Calculated properties

MgRh2Si [Fm-3m] was studied in DFT-r2SCAN, where its shear modulus G equals 92 GPa and its E equals 238 GPa.
Within DFT-r2SCAN, wolframite-type scandium tantalate [P2/c] is found to have a shear modulus G of 80 GPa and an E of 211 GPa.
Within DFT-r2SCAN, Nb3Au2 [I4/mmm] is found to have a shear modulus G of 61 GPa and an E of 166 GPa.
CsHg5Cl11 [C2/m] was studied in r²SCAN+rVV10, where its shear modulus G equals 8 GPa and its E equals 21 GPa.
Within DFT-r2SCAN, La2Pt3Si [Pmm2] is found to have a shear modulus G of 25 GPa and an E of 69 GPa.
Within DFT-r2SCAN, Hf2Sb3Te [Pnnm] is found to have a shear modulus G of 43 GPa and an E of 111 GPa.
bismuth oxytelluride [I4/mmm] was studied in r²SCAN+rVV10, where its shear modulus G equals 39 GPa and its E equals 102 GPa.
Ru3IrO8 [Immm] was studied in DFT-r2SCAN, where its shear modulus G equals 108 GPa and its E equals 285 GPa.
Y5CuPb3 [P63/mcm] was studied in r²SCAN+rVV10, where its shear modulus G equals 41 GPa and its E equals 101 GPa.
ZrCo4Ga3 [P4/mmm] was studied in DFT-r2SCAN, where its shear modulus G equals 89 GPa and its E equals 226 GPa.
Within DFT-r2SCAN, ScNiP [Pnma] is found to have a shear modulus G of 97 GPa and an E of 242 GPa.
Within DFT-r2SCAN, Sr3In4O9 [R32] is found to have a shear modulus G of 43 GPa and an E of 115 GPa.